{"formula": "amorphous In-Zn oxide (In:Zn = 2:1)", "case": "O atom (neighbours Zn at 2.05 Å (which has 4 O), In at 2.10 Å (5 O), In at 2.22 Å (7 O), In at 2.24 Å (5 O); 3.9 Å from the defect) at an O vacancy holding one H (charge +1; as H on metal; the missing O was bonded to 4 In and 1 Zn; nearest metals Zn at 2.1 Å, In at 2.3 Å, In at 2.3 Å, In at 2.5 Å and In at 2.7 Å)", "xc": "LAK ΔSCF on r²SCAN geometries", "remark": "not checked against measurements; a learned potential made the glass; without the cell's charged background, about 0.2 eV higher per unit of positive charge", "core-level O 1s binding-energy shift (relative to its element's mean in the defect-free film) [eV]": 0.48}
{"formula": "gaseous NbEtF4", "case": "name: ethyltetrafluoroniobium", "xc": "G0W0@ωB97X-D3(BJ)//ωB97X-D3(BJ)", "remark": "not checked against measurements", "binding energy of occupied level 1 (counted from the highest, with levels of like energy grouped) [eV]": 10.9, "binding energy of occupied level 2 (counted from the highest, with levels of like energy grouped) [eV]": 13.5, "binding energy of occupied level 3 (counted from the highest, with levels of like energy grouped) [eV]": 13.9, "binding energy of occupied level 4 (counted from the highest, with levels of like energy grouped) [eV]": 14.7, "binding energy of occupied level 5 (counted from the highest, with levels of like energy grouped) [eV]": 14.9, "binding energy of occupied level 6 (counted from the highest, with levels of like energy grouped) [eV]": 15.4}
{"formula": "diamond-cubic Ge", "sg": "Fd-3m", "case": "Al on Ge's site next to Bi on Ge's site, at the measured lattice, charge 0, atom: Bi with 1 Al at 2.68 Å and 3 Ge at 2.68 Å, part of the defect", "xc": "r²SCAN ΔSCF", "remark": "such values missed their lab check, which had only other elements; one k-point can split like atoms by about 0.3 eV; the frozen core may make Bi's shifts too large", "core-level Bi 4f binding-energy shift (relative to Bi on Ge's site at charge +1) [eV]": -0.44, "initial-state part of the Bi 4f shift (relative to Bi on Ge's site at charge +1) [eV]": -0.46, "final-state (screening) part of the Bi 4f shift (relative to Bi on Ge's site at charge +1) [eV]": 0.02}
{"formula": "ordered PbZr0.5Ti0.5O3", "sg": "#160", "case": "Ru_Ti center", "xc": "HSE06", "remark": "less sure for a partly filled d or f shell; a charge may not be stable; the host's gap is unsure", "transition level above valence band (+3/+2) [eV]": 0.04, "transition level above valence band (+2/+1) [eV]": 0.15}
{"formula": "WOCl4 on Si-terminated tetragonal WSi2(112) with 7.2 preadsorbed H atoms per nm²", "case": "lateral cell area: 1.24 nm²", "xc": "rev-vdW-DF2", "remark": "this method missed its lab check on clean surfaces; the layer rearranges into a higher form than its reference, and a lower one may exist; an adsorbed state may be short-lived", "change in adsorption energy from the clean surface (positive if weaker) [eV]": 0.70}
{"formula": "α-cristobalite SiO2(101) with 4.9 single silanols per nm²", "case": "surface O atom (bonded to Si, and to Zr of the adsorbate; 0.2 Å below the adsorbate-free surface's top heavy atom) beside the adsorbed product of the step O-Zr(C5H5)(NMe2)2* + O3 → O-Zr(C5H5)(NMe2)(NMeCH2-OOOH)* (earlier: ZrCp(NMe2)3 binds at O-H and loses NMe2 as HNMe2), coverage 0.61 per nm²", "xc": "HSE06 ΔSCF on r²SCAN+rVV10 geometries", "remark": "its lab check passed, but had no case like this; the product may have lower forms", "core-level O 1s binding-energy shift (relative to the substrate's own line) [eV]": -1.48}
{"formula": "adsorbate-free W(110)", "case": "surface W atom (bonded to 10 W, and to S of the adsorbate; 0.1 Å above the adsorbate-free surface's top heavy atom; one of 2 alike) beside intact adsorbed H2S, at a coverage of 0.88/nm²", "xc": "r²SCAN+rVV10", "remark": "at best metastable, as a reacted form is lower", "shortest bond length W-W [Å]": 2.70, "longest bond length W-W [Å]": 3.19, "bond length W-S (to the adsorbate) [Å]": 2.44}
{"formula": "bare Ir(111) substrate", "case": "ordered monolayer of the carboxylic acid C7H5F9O2 (R-COOH → RCOO* + ½ H2, R = 1H,1H,2H,2H-perfluorohexyl), Γ = 2.24 molecules nm⁻², 1/cell", "xc": "optB88-vdW on rev-vdW-DF2 geometries", "remark": "this kind of calculation missed its lab check; such changes were mostly too negative; noisy by about 0.05 eV", "change in work function on coating [eV]": -1.06}